Simulation summary

rutile SnO2 (space group P42/mnm), Al on Sn's site next to In on Sn's site, charge -1, spin 1/2, about Cs symmetry, nucleus: Sn with 6 O at 2.06 to 2.10 Å, 3.56 Å from the atom with the most spin / PBEsol on HSE06 geometries (remark: the isotropic part lacks core polarization) / isotropic component of the tin-119 hyperfine tensor 45.4 MHz / anisotropic ¹¹⁹Sn hyperfine coupling constant b (A∥ = a + 2b) -0.34 MHz